DFT results

DFT-HSE06 gives intermetallic BaMg6Ag2Au2 (space group Amm2) (remark: doubtful: it includes the strain energy of another functional's geometry) a ΔH_mix relative to BaMg6Ag4 (P-6m2) and BaMg6Au4 (P-6m2) of -12.73 meV/atom.